Simulation summary

Within DFT (r2SCAN), Zn at the Σ9 (221)[1-10] symmetric tilt grain boundary in bcc Mo (substituting for Mo, 3.36 solute atoms per nm²) is found to have a minimum Zn-Mo internuclear distance of 2.44 Å, a net atomic charge of the Zn solute from Bader analysis of -0.44 e and a Δδ_n (normal expansion, relative to clean GB) of -0.10 Å.